Computed values

atomic S adsorbed on α-cristobalite SiO2(101) with 4.9 single silanols per nm², coverage of 0.61 nm⁻² / HSE06-D3//r2SCAN+rVV10 (remark: the same calculation in r2SCAN+rVV10 missed its lab check; at best metastable, as a reacted form is lower in r2SCAN+rVV10; a bond of the surface opens) / energy of adsorption, negative when adsorption is favorable -0.87 eV
a free-standing (100) film of 12 cation layers cut from polar orthorhombic (Pca21) ZrO2, polar axis c, bare / r2SCAN+rVV10 (remark: not checked against measurements) / mean nearest-neighbor cation–anion distance in cation layer 1 from the surface (two-face average) 2.058 angstrom / mean nearest-neighbor cation–anion distance in cation layer 2 from the surface (two-face average) 2.123 angstrom / mean nearest-neighbor cation–anion distance in cation layer 3 from the surface (two-face average) 2.140 angstrom / mean nearest-neighbor cation–anion distance in cation layer 4 from the surface (two-face average) 2.144 angstrom / mean nearest-neighbor cation–anion distance in cation layer 5 from the surface (two-face average) 2.146 angstrom / mean nearest-neighbor cation–anion distance in cation layer 6 from the surface (two-face average) 2.147 angstrom
surface-hydroxylated m-HfO2(001) having 7.6 bridging hydroxyls (OH) per nm² and then taking up 7.6 HF/nm², periodic surface cell, 1.05 nm² in area / rev-vdW-DF2//r2SCAN+rVV10 (remark: a rebuilt layer, which a real surface needn't reach) / vacuum-level shift ΔE_vac from the unmodified surface, with the slab-interior potential as reference -0.31 eV
amorphous InGaZnO4 (cooled at 270 K/ps), In atom (bonded to 6 O at 2.09 to 2.45 Å), defect-free, quenched sample 1 / LAK on r2SCAN geometries (remark: such values missed their lab check, which had only other elements; a learned potential made the glass) / C_Q (e²qQ/h) of ¹¹⁵In 186 MHz
zirconium nitride [Fm-3m, #225], under (111)[11-2] shear, all other stress components relaxed / r2SCAN / bond distance r_Zr–N (bond with the largest elongation, shear strain 17.5%) 2.400 angstrom / bond distance r_Zr–N (bond with the largest elongation, shear strain 21%) 2.429 angstrom / bond distance r_Zr–N (bond with the largest elongation, shear strain 24.5%) 2.460 angstrom
Al2O3 with an amorphous structure, reaction Al-O + NH3 → Al-NH2 + H-O of one molecule with one Al-O bond, bond selected as typical, Al–O distance 1.82 Å, first shell of 5 O for the attacked Al and 3 Al for the leaving O, Al–O–Al angles involving the bond 118°, 132° / transition-state theory on r2SCAN+rVV10 (remark: not checked against measurements; a learned potential made the glass; other bonds change too; may be several orders of magnitude too high; the search is unsure in glasses with a metal; includes the molecule's move from another atom, where it may react more easily; the attacked bond doesn't fully break; no tunnelling or back reaction) / common logarithm of the rate constant in s⁻¹ at T = 25 °C, given a molecule neighboring the bond 2.3
amorphous In-Ga-Zn-O (In:Ga:Zn = 1:3:6), Ga atom (neighbours O at 1.78, 1.85, 1.89 and 1.89 Å; nearest metal Zn at 3.06 Å; 3.43 Å from the defect) at an O vacancy holding one H (charge 0; as H on metal; the missing O was bonded to 2 Ga and 2 Zn; nearest metals Zn at 1.8 Å, Zn at 2.2 Å, Ga at 2.7 Å, Ga at 3.1 Å and Ga at 3.4 Å) / r2SCAN (remark: not checked against measurements; a learned potential made the glass; this method's Ga and In couplings were 30 to 70% too small in two measured radicals; the isotropic part lacks core polarization; this form is never the stable one in HSE06) / a_iso for ⁶⁹Ga 54.5 MHz / ⁶⁹Ga hyperfine tensor eigenvalue closest to zero 52.2 MHz / intermediate-magnitude principal component of the gallium-69 hyperfine interaction 52.9 MHz / ⁶⁹Ga hyperfine principal value (largest in magnitude) 58.4 MHz
an O vacancy with 2 La in place of 2 Hf beside it near the interface of amorphous HfO2 on amorphous In2O3, 0.0 Å into the amorphous HfO2 from interface 1 / r2SCAN (remark: one site in one model; a lower structure may be missing; the defect moves or rebonds away from this site; not checked against measurements) / passivation reaction energy (negative if exothermic) exchanging atoms with double hcp La and hcp Hf (Fermi level at mid-gap of amorphous In2O3) 3.39 eV
Pca2₁ Hf0.5Zr0.5O2 with 6.25% Te on the cation sites, fully relaxed, single Hf15Zr15Te2O64 SQS / r2SCAN+rVV10 / effective coordination of Te atoms 4.5 / mean bond length around Te 2.060 angstrom / effective coordination of Hf atoms 6.8 / mean bond length around Hf 2.135 angstrom / effective coordination of Zr atoms 6.8 / mean bond length around Zr 2.148 angstrom
a Ge dangling bond (backed by three Ge) near the interface of HfO2 on Ge(001), 0.6 Å into the Ge from interface 2, the lower (001) face of Ge against HfO2 / r2SCAN (remark: one site in one model; one charge is only metastable; the same calculation in HSE06 failed its lab check on Si and SiC) / Et − Ev (+1/0), Ge -0.50 eV / Et − Ev (0/-1), Ge -0.24 eV
V_O in the a-Al2O3/Mo(110) stack (two Mo(110) electrodes, O excess of 6.2 nm⁻²), within the amorphous Al2O3 layer, d = 7.5 Å from the electrode's outermost plane, interface 2, 3 Al neighbours, 8.9×10¹³ cm^-2 / HSE06 (remark: one site in one model) / charge state q(EF = EF,electrode) 2 e / Bader charge transfer from defect to electrode, in electrons gained by the electrode 0.99 / nearest Al-Al distance spanning the vacancy 3.14 angstrom
pentatitanium trisilicide [P63/mcm, #193] / r2SCAN + spin-orbit coupling (remark: not checked against measurements) / AFS (sum of spin-up and spin-down) 13.8 Å⁻² / average Fermi velocity 2.94 ×10⁵ m/s / density of states at the Fermi level 0.468 states/(eV atom)